DFT results

DFT (PBEsol) run on LaSe2 (P21/c), Bi substituting for Se (next to 1 Se), 1 in 16 (remark: doubtful) finished: substitution energy E_sub = 1.01 eV
SevenNet-0 (machine-learned potential) run on orthorhombic distrontium copper trioxide (No. 71), Cl dopant on an O site (ClO) (next to 2 Cu), 1 in 15 finished: substitution energy E_sub = 1.81 eV
r2SCAN meta-GGA run on tetragonal InNbTa (No. 107), Sn dopant on an In site (SnIn), 1 in 9 finished: substitution energy E_sub = -0.47 eV
DFT (PBEsol) run on Sc2TiNbGe2 (P-4m2), Y substituting for Sc, 1 in 8 finished: substitution energy E_sub = 0.18 eV
DFT (PBEsol) run on cubic Ni4RhNb (No. 216), Co dopant on a Rh site (CoRh), 1 in 4 (remark: doubtful: two programs disagree under PBEsol) finished: substitution energy E_sub = 0.81 eV
r2SCAN+SOC run on orthorhombic Rh2Si (No. 62), Ga dopant on a Si site (GaSi), 1 in 8 (remark: doubtful: it includes the strain energy of another functional's geometry) finished: substitution energy E_sub = 0.84 eV
HSE06 hybrid DFT run on orthorhombic Sn4AlAg3Ca2 (No. 21), Zn dopant on a Sn site (ZnSn) (site 3 of 3), 1 in 12 (remark: doubtful) finished: substitution energy E_sub = 0.45 eV
SCAN run on monoclinic SnSi5Ge6 (No. 3), As dopant on a Ge site (AsGe) (next to 3 Si and 1 Sn), 1 in 12 (remark: doubtful: it includes the strain energy of another functional's geometry) finished: substitution energy E_sub = 0.51 eV
r2SCAN+rVV10 run on Heusler AlCo2Ti, W dopant on a Ti site (WTi), 1 in 8 finished: substitution energy E_sub = 1.22 eV
AM05 run on monoclinic Al7Ag5 (No. 6), Au dopant on an Ag site (AuAg) (site 4 of 5), 1 in 10 (remark: doubtful: it includes the strain energy of another functional's geometry) finished: substitution energy E_sub = -0.61 eV
PET-OMat-S (machine-learned potential) run on Ca2PtGe3 (P6/mmm), Al substituting for Ge, 1 in 12 finished: substitution energy E_sub = 0.20 eV
PET-MAD-S 1.6 (machine-learned potential) run on orthorhombic AgIr3La2Sb4 (No. 21), Sn dopant on a Sb site (SnSb) (site 3 of 3), 1 in 12 finished: substitution energy E_sub = 0.24 eV
r2SCAN meta-GGA run on A15 V3Sb (No. 223), In dopant on a Sb site (In_{Sb}), 1 in 8 finished: substitution energy E_sub = 1.49 eV
r2SCAN+SOC run on tetragonal ordered Hf0.5Ti0.5VGe (No. 107), Nb dopant on a vanadium site (Nb_{V}), 1 in 10 (remark: doubtful: it includes the strain energy of another functional's geometry) finished: substitution energy E_sub = 0.07 eV
r2SCAN+rVV10 run on RuAl2 (Fddd), Cu substituting for Ru, 1 in 8 finished: substitution energy E_sub = 2.99 eV
DFT (PBEsol) run on tetragonal AgTi2 (No. 139), Ir dopant on a Ti site (IrTi), 1 in 18 finished: substitution energy E_sub = -0.60 eV